Computed values

Task: estimate the DFT (r2SCAN) result for rhombohedral Ba3Te2O9 in R-3c.
Answer: mean Bader basin volume (Ba) 23.2 Å³, mean Bader basin volume (Te) 9.0 Å³ and mean Bader basin volume (O) 14.1 Å³

Q: What does r2SCAN+rVV10 shifted to the HSE06 gap give for monoclinic HgUO2(TeO3)2 in C2/m?
A: The refractive index at long wavelengths is 2.03, the electronic permittivity is 4.14, the refractive index at 589 nm is 2.08, the birefringence at long wavelengths is 0.102, the birefringence at 589 nm is 0.101 and the Abbe number is 29.

Q: What does DFT (r2SCAN) give for cubic La4CuIn12 in Im-3m?
A: The electrons per atom (filled shells, La 5d) is 2.4, the band centre from the Fermi level (filled shells, La 5d) is -2.20 eV, the electrons per atom (filled shells, La 4f) is 0.1, the band centre from the Fermi level (filled shells, La 4f) is -1.19 eV, the electrons per atom (filled shells, Cu 3d) is 9.7 and the band centre from the Fermi level (filled shells, Cu 3d) is -3.50 eV.

Q: What does r2SCAN shifted to the HSE06 gap give for monoclinic SrBi2IrO6 in P21/c?
A: The refractive index at 589 nm (at 10° from c) is 2.22, the refractive index at 589 nm (along b) is 2.26 and the refractive index at 589 nm (at 23° from a) is 2.88.

Q: What does DFT (r2SCAN) give for hexagonal SrRh in P63/mmc?
A: The nearest neighbours (Rh–Rh) is 2.42 Å and the nearest neighbours (Sr–Rh) is 3.19 Å.

Q: What does r2SCAN+rVV10 give for Hf2ZrSe6 in C2/m?
A: The electron mass (along b) is 0.30 m_e, the electron mass (at 32° from the normal to the ab plane) is 0.42 m_e and the electron mass (at 10° from [10−1]) is 0.86 m_e.

Q: What does DFT (r2SCAN) give for Li3NpV2S6 in C2/m?
A: The mean electron effective mass is 25.00 electron masses.

Q: What does DFT (r2SCAN) give for MgIn in C2/m?
A: The unscreened plasma energy of free electrons is 8.64 eV, the least unscreened plasma energy over polarisations is 7.42 eV, the lowest plasmon is 11.37 eV, the plasmonic quality −ε1/ε2 at 633 nm is 1.4, the sunlight absorbed by an opaque piece is 15 % and the daylight through a 10 nm film is 14 %.

Q: What does DFT (r2SCAN) give for Ni3PtSi4 in Pm?
A: The reflectance (450 nm) is 47 %, the reflectance (550 nm) is 49 %, the reflectance (633 nm) is 48 % and the reflectance (650 nm) is 48 %.

Q: What does r2SCAN+U+rVV10 give for cubic CoPa6Br15 in Im-3m?
A: The mean Bader basin volume (Co) is 23.3 Å³, the mean Bader basin volume (Pa) is 22.2 Å³ and the mean Bader basin volume (Br) is 37.6 Å³.

Task: estimate the DFT (r2SCAN) result for orthorhombic Y4InCBi in Cmcm.
Answer: band centre from the Fermi level (filled shells, C 2p) -2.52 eV, electrons per atom (filled shells, Bi 6s) 1.6, band centre from the Fermi level (filled shells, Bi 6s) -11.44 eV, electrons per atom (filled shells, Bi 6p) 3.8 and band centre from the Fermi level (filled shells, Bi 6p) -2.99 eV

Q: What does DFT (r2SCAN) give for tetragonal VFe2Co in P4/mmm?
A: The colour CIELAB (L*) is 78, the colour CIELAB (a*) is 0.00, the colour CIELAB (b*) is -2 and the colour CIELAB (C*) is 2.

Q: What does r2SCAN+rVV10 give for Ti(SeO3)2 in R3?
A: The bulk over shear modulus is 1.52, the longitudinal sound speed is 4.03 km/s, the transverse sound speed is 2.39 km/s, the mean sound speed is 2.64 km/s, the Debye temperature is 326 K and the minimum lattice thermal conductivity is 0.84 W/(m K).

Q: What does DFT (r2SCAN) give for monoclinic Mg2Ag2Ga in C2/m?
A: The mean Bader basin volume (Mg) is 6.9 Å³, the mean Bader basin volume (Ag) is 26.5 Å³ and the mean Bader basin volume (Ga) is 24.0 Å³.

Q: What does r2SCAN+U give for rhombohedral Ce6PaO12 in R-3?
A: The states at the Fermi level per eV per atom of its element (Ce 5d) is 0.017, the states at the Fermi level per eV per atom of its element (Ce 4f) is 2.97, the states at the Fermi level per eV per atom of its element (Pa 6d) is 0.027, the states at the Fermi level per eV per atom of its element (Pa 5f) is 0.068 and the states at the Fermi level per eV per atom of its element (O 2p) is 0.016.

Q: What does DFT (r2SCAN) give for tetragonal La2MnNi9 in P4/mmm?
A: The electrons per atom (filled shells, Ni 3d) is 8.9 and the band centre from the Fermi level (filled shells, Ni 3d) is -1.76 eV.

Q: What does r2SCAN+U give for trigonal Cs3Ag2PuBr9 in P-3m1?
A: The band centre from the Fermi level (filled shells, Pu 5f) is -1.60 eV, the electrons per atom (filled shells, Br 4p) is 5.5 and the band centre from the Fermi level (filled shells, Br 4p) is -2.23 eV.

Q: What does DFT (r2SCAN) give for orthorhombic YPdGa4 in Cmcm?
A: The volume is 18 Å³ per atom.

Q: What does DFT (r2SCAN) give for tetragonal La2Pd4AuSn3 in P-4m2?
A: The plasma frequency is 4.12 eV, the rms Fermi velocity is 4.88 ×10⁵ m/s, the resistivity times mean free path is 15.3 ×10⁻¹⁶ Ω m², the lowest plasma frequency is 3.03 eV, the highest plasma frequency is 4.56 eV and the resistivity times mean free path along best axis is 12.7 ×10⁻¹⁶ Ω m².

Q: What does DFT (r2SCAN) give for rhombohedral LaIr2PdAl4 in R-3m?
A: The states at the Fermi level per eV per atom of its element (La 5d) is 0.73, the states at the Fermi level per eV per atom of its element (La 4f) is 0.11, the states at the Fermi level per eV per atom of its element (Ir 5d) is 0.36, the states at the Fermi level per eV per atom of its element (Pd 4d) is 0.14 and the states at the Fermi level per eV per atom of its element (Al 3p) is 0.24.

Q: What does r2SCAN+rVV10 give for monoclinic C10H18N2O5 in P21?
A: The nearest neighbours (H–N) is 1.02 Å, the nearest neighbours (H–O) is 1.02 Å, the nearest neighbours (C–H) is 1.09 Å and the nearest neighbours (C–O) is 1.22 Å.

Task: estimate the DFT (r2SCAN) result for triclinic Na[B(OH)3][B3O3F2(OH)2] in P-1.
Answer: volume 10 Å³ per atom

Task: estimate the DFT (r2SCAN) result for orthorhombic CaAu2Ga5 in Immm.
Answer: permittivity at 633 nm (ε1) -12 and permittivity at 633 nm (ε2) 31

Task: estimate the DFT (r2SCAN) result for rhombohedral AgGa6Al12 in R-3.
Answer: elastic constant (C11) 90.0 GPa, elastic constant (C12) 68.6 GPa, elastic constant (C13) 59.7 GPa, elastic constant (C33) 84.7 GPa, elastic constant (C44) 11.7 GPa and elastic constant (C14) -1.0 GPa